crystal  symmetry  case  functional  remark  surface energy [J/m²]
alpha-boron(10-11) surface  R-3m  thickness t = 4.0 Å  HSE06  doubtful: it includes the strain energy of another functional's geometry  2.51